Simulation summary

CsAgI2 (I4/mcm); r2SCAN meta-GGA; mass per unit volume: 5.07 g/cc; signed distance to the hull of all other phases (positive above): 23 meV per atom; crystal binding energy relative to isolated atoms: 2.56 eV per atom
TiIrO4 (Cmmm); r2SCAN meta-GGA; mass per unit volume: 8.01 g/cc; signed distance to the hull of all other phases (positive above): 20 meV per atom; crystal binding energy relative to isolated atoms: 5.98 eV per atom; Fermi-level density of states: 0.25 per eV per atom
CoScVS4 (Cm); r2SCAN+rVV10; mass per unit volume: 3.85 g/cc; signed distance to the hull of all other phases (positive above): 108 meV per atom; crystal binding energy relative to isolated atoms: 5.06 eV per atom
Mg5MnV2O8 (Pm); r2SCAN+U; mass per unit volume: 4.35 g/cc; signed distance to the hull of all other phases (positive above): 30 meV per atom
Hf3Co4Ru2Sn3 (I4/mmm); r2SCAN meta-GGA; mass per unit volume: 11.81 g/cc; signed distance to the hull of all other phases (positive above): 21 meV per atom; crystal binding energy relative to isolated atoms: 5.50 eV per atom; Fermi-level density of states: 0.24 per eV per atom
PtAlNbO6 (P1); r2SCAN meta-GGA; mass per unit volume: 7.31 g/cc; signed distance to the hull of all other phases (positive above): 49 meV per atom; crystal binding energy relative to isolated atoms: 5.86 eV per atom
Ta2Ni7Se (P4/nmm), no spin; r2SCAN+rVV10; mass per unit volume: 10.87 g/cc; crystal binding energy relative to isolated atoms: 5.67 eV per atom; Fermi-level density of states: 0.538 per eV per atom
In5AsP4 (I-4); r2SCAN+rVV10; mass per unit volume: 4.94 g/cc; signed distance to the hull of all other phases (positive above): 1 meV per atom; crystal binding energy relative to isolated atoms: 3.40 eV per atom
Y2ZnNiSe5 (Cmc2_1); r2SCAN+rVV10; mass per unit volume: 5.78 g/cc; signed distance to the hull of all other phases (positive above): 106 meV per atom; crystal binding energy relative to isolated atoms: 4.57 eV per atom
Sr2FeTi2N5 (Immm); r2SCAN meta-GGA; mass per unit volume: 4.99 g/cc; signed distance to the hull of all other phases (positive above): 34 meV per atom; crystal binding energy relative to isolated atoms: 5.44 eV per atom
Rb7InGe8Te12 (R3); r2SCAN+rVV10; mass per unit volume: 4.59 g/cc; signed distance to the hull of all other phases (positive above): 138 meV per atom; crystal binding energy relative to isolated atoms: 3.01 eV per atom
MgNiCr4S8 (I-4m2); r2SCAN meta-GGA; mass per unit volume: 3.62 g/cc; signed distance to the hull of all other phases (positive above): 19 meV per atom; crystal binding energy relative to isolated atoms: 4.19 eV per atom